DFT results

DFT (r2SCAN) predicts that GaAsO3 [Cm] has a volume of 12.5 Å³/atom.
hybrid DFT (HSE06) gives Ca4Si3O9(OH)2 [Ama2] a calculated band gap of 6.60 eV.